r2SCAN meta-GGA run on SrCa2Rh3O8 [R3m] finished: strontium 4d density of states at the Fermi energy per eV per strontium atom = 0.013, calcium 3d density of states at the Fermi energy per eV per calcium atom = 0.007, rhodium 4d density of states at the Fermi energy per eV per rhodium atom = 0.23, oxygen 2p density of states at the Fermi energy per eV per oxygen atom = 0.054